DFT results

Calculations on the (0001) hexagonal Y3ZrTiSn3 surface (P-6c2) with r²SCAN yield a specific surface energy of 1.21 J/m^2.
Calculations on tetragonal Bi8Cu7RuO8Se8 (P-4m2) with r²SCAN yield a density ρ of 8.82 g cm⁻³, an E_hull (compound itself excluded from the hull) of 77 meV/atom and an atomization energy per atom of 3.61 eV atom⁻¹.
Calculations on triclinic Ag16Cd7PdGe8S32 (P1) with HSEsol yield a volume per atom of 22.1 Å^3/atom.
With r²SCAN, we obtain for orthorhombic ZnGa5HfN7 (C222) a calculated Eg^dir of 2.50 eV.
With G0W0 with spin-orbit coupling, we obtain for Cs2HgCd2Te4 (Ibam) a calculated electronic band gap of 2.33 eV.
With r²SCAN, we obtain for trigonal CsLiMg3(BF4)8 (P-3) a density ρ of 2.13 g cm⁻³, an E_hull (compound itself excluded from the hull) of 2 meV/atom and an atomization energy per atom of 5.16 eV atom⁻¹.
With r²SCAN, we obtain for tetragonal SmCu2Si2 (I4/mmm) a volume per atom of 16.0 Å^3/atom.
With r²SCAN, we obtain for the (001) surface of MgCuGa2 (Pnma) a specific surface energy of 0.86 J/m^2.
With r²SCAN, we obtain for Sc2ZrO (Cmmm) a bulk modulus B0 of 101 GPa.
With r²SCAN, we obtain for the (112) surface of Pt4Cu2ZnAl (P4/mmm) a non-dissociative H2O adsorption energy with the r2SCAN functional of -0.70 eV.
With HSE, we obtain for orthorhombic MgZnF4 (Cmmm) a calculated electronic band gap of 7.55 eV.
With r²SCAN, we obtain for orthorhombic Ce3BiGe4O16 (C222) a bulk modulus B0 of 152 GPa.
Calculations on orthorhombic CoCu49Ge6 (Pmm2) with r²SCAN (remark: the magnetic order is undecided) yield a total magnetic moment per atom of 0.02 μB per atom.
With r²SCAN, we obtain for a neutral nitrogen vacancy defect (VN) in rhombohedral Sc8Zr7N6 (R-3m) a change in net magnetic moment per vacancy of 0.00 μB.
Calculations on trigonal ReAu5Bi3Sb3As6 (P-3) with r²SCAN yield a volume per atom of 23.1 Å^3/atom.
With r²SCAN, we obtain for tetragonal Be4ZrN4 (I4/m) a total magnetic moment per atom of 0.00 μB per atom.
Calculations on rhombohedral Ba3Ge4Te (R3c) with r2SCAN+rVV10 yield a density ρ of 4.98 g cm⁻³, an E_hull (compound itself excluded from the hull) of 86 meV/atom and an atomization energy per atom of 4.10 eV atom⁻¹.
Calculations on tetragonal BaAg2SiSe4 (I-42m) (face: (0 0 1)) with r2SCAN+rVV10 yield a surface energy weighted by Wulff facet area fractions of 0.48 J/m^2, a fraction of the Wulff shape covered by the predominant {hkl} family of 41 %, an equilibrium morphology flatness of 1, an elongation of the equilibrium crystal habit of 1.04, an ECS sphericity of 0.91 and an energy of formation for a particle 5 nanometres in size of -0.815 eV atom⁻¹.
With r2SCAN+rVV10, we obtain for tetragonal SrYS2 (P4/nmm) a total magnetic moment per atom of 0.00 μB per atom.
Calculations on rhombohedral Ni2O3 (R-3c) with r²SCAN yield a density ρ of 6.17 g cm⁻³, an atomization energy per atom of 4.63 eV atom⁻¹ and a DOS at the Fermi level of 0.32 per eV per atom. In the lab, Ni2O3 (phase not stated) shows a density of 4.83 g/cm³.
Calculations on cubic La3Sc5O12 (Ia-3d) with HSE yield a volume per atom of 14.2 Å^3/atom.
Calculations on the (10-10) hexagonal EuTl3 surface (P63/mmc) with RPBE (remark: on (10−10), nearest to Eu) yield a DFT-RPBE N2 dissociation barrier relative to the adsorbed molecule of 2.39 eV, a RPBE activation energy for N2 dissociation from the gas phase of 2.31 eV and a transition-state energy ETS for dissociative adsorption of N2 with the RPBE functional of 2.31 eV.
With r²SCAN, we obtain for sodalite-type Ca4Al6O13 a density ρ of 2.59 g cm⁻³, an E_hull (compound itself excluded from the hull) of 38 meV/atom and an atomization energy per atom of 6.19 eV atom⁻¹. Experiment gives Ca4Al6O13 (I-43m) a density of 2.5 g/cm³ (sodalite type, single crystal, directly measured density).
With GGA-PBEsol, we obtain for the (101) tetragonal LiNi2Si2 surface (I4/mmm) (nonmagnetic calculation) a specific surface energy of 1.39 J/m^2.
Calculations on YMgSiO4F (C2/c) with HSE yield a calculated Eg^dir of 7.29 eV.
Calculations on triclinic SbO2(OH) (P-1) (scheme: MBD-FI, parts: layers) with HSE06 without dispersion (on r2SCAN+D4's structures) yield an exfoliation energy E_exf at the HSE06 level with no vdW term of 15.0 meV/Å^2.
Calculations on Ag2Au4Ga3Al3O12 (C2/m) (no spin) with HSE yield a volume per atom of 11.6 Å^3/atom.
Calculations on Ba2LaSF5 (P4/nmm) with r²SCAN yield a volume per atom of 19.4 Å^3/atom.
Calculations on MgZn2WO6 (R3) with r²SCAN yield a formation energy of -2.19 eV atom⁻¹.
Calculations on triclinic Lu15TaW7TcO48 (P1) with r²SCAN (remark: the magnetic order is undecided) yield a maximum on-site magnetic moment of 1.67 μB, a saturation magnetic polarisation Js of 0.04 T and an energy change from FM to the most stable non-FM ordering of -0.8 meV per magnetic atom.
With HSE, we obtain for rhombohedral YAgO2 (R-3m) a calculated electronic band gap of 2.67 eV.
Calculations on cubic MgMo2O4 (Fd-3m) with r2SCAN+U yield a shear elastic modulus of 43 GPa and a Young's modulus (Y) of 118 GPa.